Computed values

When a (1 1 0) slab of BaPtPdAl2 (Cmme) (6.7 Å film) is calculated with r2SCAN, the calculated bandgap is 0.0 eV.
We ran r2SCAN+SOC on AuAgCu2 (Pmmm) and found that its formation energy per atom is 0.0 eV atom⁻¹.
We ran PBEsol on Cu at the Zn position (Cu_{Zn}) in LiNbO3-type ZnGeO3 (1 in 8) and found that its substitution energy E_sub is 2.4 eV.
We ran LDA on Mo2Sb3 (C2/m) (remark: doubtful: it includes the strain energy of another functional's geometry) and found that its formation energy per atom is 0.0 eV atom⁻¹.
When a freestanding sheet of LaH2Cl (R-3m) (1 layer) is calculated with HISS, the calculated direct gap Eg,dir is 3.972 eV and the reciprocal of the direction-averaged inverse hole effective mass is 0.279 m0.
When a neutral Te-on-Fe antisite (Te_{Fe}) in RbFe2Te3 (Cmcm) (24-atom cell) is calculated with PBEsol, the mean outward NN displacement Δr around the defect is 0.026 angstrom and the maximum host-atom displacement is 0.978 angstrom.
We ran PET-OMat-S (machine-learned potential) on TaRu2 (I41/amd) and found that its atomic volume is 15 Å³ per atom.
We ran SevenNet-l3i5 (machine-learned potential) on Co3PdNi4 (R3m) and found that its elastic modulus C44 is 74.07 GPa and its ν (Hill average) is 0.337.